First-principles data

When the etch step *GaCl + Cl2(g) → *GaCl-Cl + Cl (on 1 N) (Cl2 splitting its Cl-Cl bond; once the site has reacted with 1 Cl2) on GaN(10-10) at zero adsorbate coverage (in-plane supercell area: 0.99 nm2) is calculated with r²SCAN+rVV10 (remark: the saddle covers only a later part of the step), the atomic charge of the reacting Ga atom at the transition state from Bader analysis is 1.67 e and the atomic charge of the reacting N atom at the transition state from Bader analysis is -1.15 e.